At the DFT (r2SCAN) level, Nb-doped β-Ga₂O₃ (C2/m, 2.5% of Ga sites substituted, 9.5×10²⁰ cm⁻³) (periodically repeated neutral dopants, site with 6 O neighbors and point symmetry m, r2SCAN lattice constants of the pristine host, no SOC) (remark: not checked against measurements; dopant states pin the Fermi level, so the carrier count is an estimate) shows a mean energy of the minority-spin Nb d level in the conduction band (above the valence band edge) of 4.84 eV, a bottom of the minority-spin Nb d level in the conduction band (above the valence band edge) of 4.62 eV, a top of the minority-spin Nb d level in the conduction band (above the valence band edge) of 5.16 eV, an electron filling of the minority-spin niobium d level within the conduction band of 0.0 % and a share on Nb of the minority-spin Nb d level in the conduction band of 68 %.